Computed values

1. LiSrSb (P63/mmc): hybrid DFT (HSE06) theoretical smallest direct gap 1.82 eV
2. NaOs3O9 (P-3m1): DFT (r2SCAN) maximum local magnetic moment 0.38 Bohr magnetons, magnetization 0.00 T, modulus of the electron spin polarization P(E_F) 0.0 %, energy by which FM order is favored over the best competing order -12 meV per magnetic atom
3. Rb2ZrF6 (P-3m1): hybrid DFT (HSE06) theoretical band gap 9.13 eV
4. NaNO2 (Imm2): DFT (r2SCAN) D_calc 2.21 g/cm³, energy relative to competing phases 29 meV per atom, cohesive energy (E_coh) 3.82 eV per atom [experimental value: density = 2.168 g/cm³ (given as specific gravity)]
5. FeBe3 (P63/mmc): DFT (r2SCAN) total magnetic moment per atom 0.45 μB/atom
6. ordered ZrI1.5Br0.5 (Cm): hybrid DFT (HSE06) theoretical band gap 0.68 eV
7. Cs3Co2S5 (C2/m): DFT (r2SCAN) D_calc 3.57 g/cm³, energy relative to competing phases 36 meV per atom, cohesive energy (E_coh) 3.51 eV per atom
8. KCrCl2 (C2/m): r²SCAN+rVV10 heat of formation -1.40 eV per atom
9. RbBF4 (I-4): r²SCAN+rVV10 theoretical band gap 9.09 eV
10. NiPSe3 (C2/m): PBEsol+DMFT at 600 K, paramagnetic largest equal-time local moment ⟨m_z²⟩^(1/2) from dynamical mean-field theory (DMFT) 1.84 Bohr magnetons, largest long-lived local moment along one axis in paramagnetic DMFT 1.8 Bohr magnetons, paramagnetic DFT+DMFT gap 1.6 eV [experimental value: optical gap = 1.2 eV]
11. Li4Ta2O7 (I4/mmm): DFT (r2SCAN) heat of formation -2.73 eV per atom
12. K2NaMoF6 (Fm-3m): DFT (r2SCAN) D_calc 3.39 g/cm³, cohesive energy (E_coh) 4.30 eV per atom [experimental value: density = 3.2 g/cm³ (elpasolite, powder)]
13. BaMnSiTe4 (I-4): r²SCAN+rVV10 D_calc 4.94 g/cm³, cohesive energy (E_coh) 3.74 eV per atom
14. Li2BeH(NH2)3 (P1): hybrid DFT (HSE06) heat of formation -0.51 eV per atom
15. Rb2CuInCl6 (I4/mmm): hybrid DFT (HSE06) theoretical smallest direct gap 1.36 eV
16. FeNbV2O8 (P2): r²SCAN+U cell volume per atom 10.3 Å³ per atom